- CHClBr + Cl⁻ channel of DEA to gaseous CHCl2Br: PBE0-D3(BJ)//ωB97X-D3(BJ) (remark: not checked against measurements) Eth (thermochemical, 0 K) -0.43 eV
- gas-phase dissociative ionization e⁻ + MoO2(acac)2 → MoO(acac)2⁺ + O + 2 e⁻, acac: acetylacetonato: r2SCAN-D4//ωB97X-D3(BJ) (remark: not checked against measurements) Eth (thermochemical, 0 K) 11.05 eV